Simulation summary

At the RPBE//PBE0-D3(BJ) level, the gas-phase reaction BH2Br → BBr + H2 (remark: not checked against measurements) shows a heat of reaction, ΔH, at 298 K of 259.0 kJ/mol. At the r²SCAN-D4//ωB97X-D3(BJ) level, the bimolecular gas-phase abstraction step H + InCl3 → InCl2 + HCl shows a reaction enthalpy ΔHr (298 K) of -77.4 kJ/mol. According to ωB97M(2)//PBE0-D3(BJ), the gas-phase reaction Rh(Me-amd)(cod) + H2 → RhH(cod) + HMe-amd (Me-amd: N,N'-dimethylacetamidinato, cod: 1,5-cyclooctadiene) (remark: not checked against measurements) has a ΔrH(298 K) of 156.0 kJ/mol. According to PW6B95-D3(BJ)//ωB97X-D3(BJ), the gas-phase silylation Cu(iPr-amd) + SiH4 → Cu(SiH3) + HiPr-amd (HiPr-amd: N,N'-diisopropylacetamidine, iPr-amd: N,N'-diisopropylacetamidinate) (remark: not checked against measurements) has a reaction enthalpy ΔHr (298 K) of -12.0 kJ/mol. According to ωB97M-V//ωB97X-D3(BJ), the vapor-phase conversion of Al(CH3)3 and Si2H6 into AlH(CH3)2 and CH3SiH2SiH3 by exchange of ligands (remark: not checked against measurements) has a reaction enthalpy ΔHr (298 K) of 4.6 kJ/mol, a reaction free energy ΔG at 100 °C and 1 bar of -1.7 kJ/mol, a reaction free energy ΔG at 200 °C and 1 bar of -3.5 kJ/mol, a reaction free energy ΔG at 300 °C and 1 bar of -5.4 kJ/mol and a reaction free energy ΔG at 400 °C and 1 bar of -7.3 kJ/mol. According to PBE0-D3(BJ)//ωB97X-D3(BJ), the gas-phase ligand exchange SiH3N(CH3)2 + Al(C2H5)3 → SiH3CH2CH3 + Al(N(CH3)2)(C2H5)2 (remark: not checked against measurements) has a reaction enthalpy ΔHr (298 K) of -52.8 kJ/mol. According to ωB97M-V//PBE0-D3(BJ), the gas-phase reaction AlHF2 → AlF + HF (remark: this method missed its lab check) has a heat of reaction, ΔH, at 298 K of 222.1 kJ/mol. According to CCSD(T)//PBE0-D3(BJ), the gas-phase reaction MoO2HBr → MoO2 + HBr (remark: not checked against measurements; a large T1 diagnostic) has a ΔrH(298 K) of 316.9 kJ/mol. According to CCSD(T)//PBE0-D3(BJ), the gas-phase reaction MoO2Cl2 + NH3 → MoO2Cl(NH2) + HCl (remark: not checked against measurements) has a ΔrH(298 K) of 40.1 kJ/mol. According to optB88-vdW//PBE0-D3(BJ), the gas-phase reaction Al(EtCp)I2 → Al(CH3)I2 + cyclo[C(CH2)CHCHCHCH] (remark: not checked against measurements) has a heat of reaction, ΔH, at 298 K of 130.8 kJ/mol. At the PBE0-D3(BJ) level, the gas-phase reaction CoF2 + NH3 → CoF(NH2) + HF (remark: not checked against measurements) shows a ΔrH(298 K) of 61.7 kJ/mol and a ΔS of reaction at T = 298 K and p = 1 bar of 13 J/(mol K). At the r²SCAN-D4//ωB97X-D3(BJ) level, the gas-phase abstraction TiI4 + H → TiI3 + HI (remark: the same calculation in ωB97M-V missed its lab check on transition metals' reaction enthalpies) shows a reaction enthalpy ΔHr (298 K) of -39.1 kJ/mol. According to ωB97M(2)//PBE0-D3(BJ), the gas-phase reaction CHCF → CHC + F (remark: not checked against measurements) has a heat of reaction, ΔH, at 298 K of 548.6 kJ/mol. At the PW6B95-D3(BJ)//ωB97X-D3(BJ) level, ZnCl2 + SiH2 → Zn(SiH2Cl)Cl (insertion, gas phase) shows a reaction enthalpy ΔHr (298 K) of -231.4 kJ/mol. According to r²SCAN-D4//ωB97X-D3(BJ), the gas-phase protolysis MoCl5 + (CH3)3CNH2 → Mo((CH3)3CNH)Cl4 + HCl (remark: the same calculation in ωB97M-V missed its lab check on transition metals' reaction enthalpies) has a reaction enthalpy ΔHr (298 K) of -29.9 kJ/mol. At the PBE0-D3(BJ) level, the gas-phase reaction AsCl3 + NH3 → AsCl2(NH2) + HCl (remark: not checked against measurements) shows a ΔrH(298 K) of 36.3 kJ/mol and a ΔS of reaction at T = 298 K and p = 1 bar of 9 J/(mol K). According to rev-vdW-DF2//PBE0-D3(BJ), the gas-phase reaction CH3C(CH2)NH2 → CH3CCH + NH3 (remark: not checked against measurements) has a heat of reaction, ΔH, at 298 K of 141.9 kJ/mol. According to r²SCAN-D4//ωB97X-D3(BJ), the gas-phase protolysis Si(CH3)3(N(CH3)2) + HI → SiI(CH3)3 + HN(CH3)2 has a reaction enthalpy ΔHr (298 K) of -41.5 kJ/mol. According to PW6B95-D3(BJ)//ωB97X-D3(BJ), the gas-phase oxidative addition Pt(CH3)2(CO) + Si2H6 → Pt(SiH3)2(CH3)2(CO) (remark: the same calculation in ωB97M-V missed its lab check on transition metals' reaction enthalpies; a species has a lower, rearranged form; the bond is only partly broken in the product) has a reaction enthalpy ΔHr (298 K) of -104.0 kJ/mol. According to PBE0-D3(BJ), the gas-phase reaction SiI(CH3)3 → Si(CH3)3 + I (remark: not checked against measurements) has a heat of reaction, ΔH, at 298 K of 333.5 kJ/mol and a molar reaction entropy at 298 K, 1 bar of 137 J/(mol K). At the ωB97M-V//PBE0-D3(BJ) level, the gas-phase reaction NiCp2 + HF → NiCpF + CpH (remark: not checked against measurements; unsure, as CCSD(T) disagrees) shows a ΔrH(298 K) of 57.3 kJ/mol, a Gibbs free energy of reaction at 298 K and 1 bar of 45 kJ/mol, a Gibbs free energy of reaction at 500 K and 1 bar of 37 kJ/mol and a Gibbs free energy of reaction at 700 K and 1 bar of 31 kJ/mol. At the ωB97M(2)//PBE0-D3(BJ) level, the gas-phase reaction CF2CCHC(CF2)OH → CF2CCHC(CF2)O + H shows a heat of reaction, ΔH, at 298 K of 339.5 kJ/mol. According to PBE0-D3(BJ)//ωB97X-D3(BJ), the bimolecular gas-phase abstraction step H + ZnCl2 → ZnCl + HCl has a reaction enthalpy ΔHr (298 K) of -4.1 kJ/mol. According to r²SCAN-D4//PBE0-D3(BJ), the gas-phase reaction HfCp2Cl2 + NH3 → HfCp2Cl(NH2) + HCl (remark: not checked against measurements) has a ΔrH(298 K) of 90.9 kJ/mol.